{"formula": "Co2PdPtSi2", "sg": "P4mm", "xc": "r2SCAN meta-GGA", "energy of formation [eV/atom]": -0.46}
{"formula": "La6Ge2Te3S", "sg": "C2/m", "xc": "r²SCAN+rVV10", "energy of formation [eV/atom]": -1.73}
{"formula": "MgCdNp2O8", "sg": "Cmmm", "xc": "r²SCAN+U", "energy of formation [eV/atom]": -2.69}
{"formula": "RhBi3", "sg": "Im-3", "xc": "r²SCAN+rVV10", "energy of formation [eV/atom]": -0.17}
{"formula": "LaCoSi", "sg": "P4/nmm", "xc": "r²SCAN+rVV10", "energy of formation [eV/atom]": -0.65}
{"formula": "CaPd3Pt2", "sg": "P6/mmm", "xc": "r2SCAN meta-GGA", "energy of formation [eV/atom]": -0.42}
{"formula": "C14H16Cl2PtS2", "sg": "P-1", "xc": "r²SCAN+rVV10", "energy of formation [eV/atom]": -0.11}
{"formula": "BiPaTe4", "sg": "P2/m", "xc": "r²SCAN+rVV10", "energy of formation [eV/atom]": -0.62}